Calculated properties

AgTa (space group Pm-3m) (on the lattice of TaRu) was studied in DFT-HSE06, where its density of states N(E) averaged over approximately E_F ± 0.2 eV equals 0.280 states/eV per atom and its mean magnitude of the group velocity on the Fermi surface equals 3.938 10⁵ m/s.

PdCo3SiGe3 (space group Cm) (-1.6% biaxial strain in the (100) plane) was studied in DFT-r2SCAN, where its density of states N(E) averaged over approximately E_F ± 0.2 eV equals 0.485 states/eV per atom, its strain energy per atom equals 4.448 meV/atom and its average in-plane stress (σ_xx + σ_yy)/2 (tensile > 0) equals -3.471 GPa.

Within vdW-DF-cx, BaCu2Sn2Y (space group P-3m1) (on the lattice of BaYCu2Pb2) is found to have a density of states N(E) averaged over approximately E_F ± 0.2 eV of 0.447 states/eV per atom.

Within r2SCAN+SOC, CuLaPb (space group P63mc) (-1.5% biaxial strain in the (10-10) plane) is found to have a density of states N(E) averaged over approximately E_F ± 0.2 eV of 0.180 states/eV per atom.

BiTi (space group Pm-3m) was studied in DFT-PBEsol, where its density of states N(E) averaged over approximately E_F ± 0.2 eV equals 1.371 states/eV per atom and its mean magnitude of the group velocity on the Fermi surface equals 3.236 10⁵ m/s.

As4Tb3Zr (space group Cmmm) was studied in DFT-PBEsol, where its density of states N(E) averaged over approximately E_F ± 0.2 eV equals 3.000 states/eV per atom, its spin polarization P close to the Fermi level equals -93.63 % and its highest spin magnetic moment among all atomic sites equals 5.879 Bohr magnetons.

Within MVS, Mn2NpSi2 (space group I4/mmm) (remark: doubtful) is found to have a density of states N(E) averaged over approximately E_F ± 0.2 eV of 0.607 states/eV per atom, a spin polarization P close to the Fermi level of 1.67 % and a highest spin magnetic moment among all atomic sites of 3.494 Bohr magnetons.

In3Ni3RuTi (space group Amm2) was studied in WC, where its density of states N(E) averaged over approximately E_F ± 0.2 eV equals 0.709 states/eV per atom.